Hf2CN4 (P-3m1), (11-20) face, film thickness 3.5 Å
functional: SevenNet-0 (machine-learned potential)
surface energy: 1.11 J/m2

In3GaAl4P8 (P3m1)
functional: DSH
calculated widest gap near the Fermi level: 1.875 eV
calculated gap between filled and empty levels: 1.875 eV

AuO (C2/c), (001) face, film thickness 7.7 Å
functional: DFT (LDA)
density of states within about 0.2 eV of the Fermi level: 0.827 states/eV per atom

Ti5Mn4Co (P4/mmm), (110) surface, 6.2 Å film
functional: r2SCAN+rVV10
remark: doubtful
work function: 4.52 eV

Ca4Ag2AuBi (R-3m)
functional: DFT-r2SCAN
calculated band gap: 0.00 eV

In2Al3P5 (R3m), (11-20) face, film thickness 8.0 Å
functional: DFT-HSE06
ionization energy: 5.98 eV

YAuSi (P31m), Ag at the Au position, 1 out of 9
functional: DFT-PBEsol
substitution energy: 0.57 eV

Sr5Si4 (C2/m), (010) face, film thickness 7.2 Å
functional: DFT-PBEsol
surface energy: 0.91 J/m2

Fe3PtNi4 (Cmmm)
functional: DFT-HSE06
calculated band gap: 0.00 eV

Ga3AlAs2Sb2 (Cm), (010) face, film thickness 10.5 Å
functional: r2SCAN+SOC
remark: doubtful: it includes the strain energy of another functional's geometry
surface energy: 0.58 J/m2

GaAlSb2 (R3m), neutral Sb monovacancy (next to 4 Al), relative to the pure elements, supercell of 32 atoms
functional: DFT-PBEsol
formation energy: 3.20 eV

Rh2Te (P31m)
functional: DFT-HSE06
density of states within about 0.4 eV of the Fermi level: 0.382 states/eV per atom